MoSe2, sheet by optB86b-vdW -> ionization potential (IP) 5.5 eV
In3GaTe2Se2, isolated sheet, -1% uniaxial strain in its plane, at right angles to a shortest lattice vector by PBE+D3 (remark: doubtful) -> ionization potential (IP) 5.6 eV
GeBr2, isolated sheet by PBEsol -> ionization potential (IP) 6.4 eV
PtSSe, isolated sheet by r2SCAN -> ionization potential (IP) 6.2 eV
Sb3InSe2Te4, isolated sheet, +1.5% uniaxial strain in its plane, at right angles to a shortest lattice vector by LDA (remark: doubtful) -> ionization potential (IP) 5.2 eV
HfSnS2Se2, isolated sheet, +1.5% biaxial strain in its plane by HSE06 -> ionization potential (IP) 6.4 eV
SnS2, isolated sheet by HSE06@PBE -> ionization potential (IP) 7.4 eV
ZnSnBr6, isolated sheet, on the lattice of ZnGeBr6 by HSE06@PBE -> ionization potential (IP) 7.8 eV